Simulation summary

| Formula | System | Method | Remark | Result |
|---|---|---|---|---|
| amorphous Ga-Zn mixed oxide with a molar Ga-to-Zn ratio of 1:1 | O atom (bonded to 1 Ga and 3 Zn; 3.18 Å from the defect) at an O vacancy holding one H (charge +1; as H on metal; the missing O was bonded to 3 Ga; nearest metals Ga at 1.9 Å, Ga at 2.4 Å, Ga at 2.8 Å, Zn at 2.9 Å and Zn at 3.4 Å) | r²SCAN | such values missed their lab check; a learned potential made the glass | quadrupole coupling C_Q of ¹⁷O 4.23 MHz; field-gradient asymmetry η 0.84 |
| gaseous IrOCl4 | name: tetrachlorooxoiridium | G0W0@ωB97X-D3(BJ)//ωB97X-D3(BJ) | not checked against measurements | binding energy of occupied level 7 (counted from the highest, with levels of like energy grouped) 11.9 eV; binding energy of occupied level 8 (counted from the highest, with levels of like energy grouped) 12.9 eV; binding energy of occupied level 9 (counted from the highest, with levels of like energy grouped) 13.6 eV; binding energy of occupied level 10 (counted from the highest, with levels of like energy grouped) 14.1 eV; binding energy of occupied level 11 (counted from the highest, with levels of like energy grouped) 15.2 eV; binding energy of occupied level 12 (counted from the highest, with levels of like energy grouped) 15.6 eV |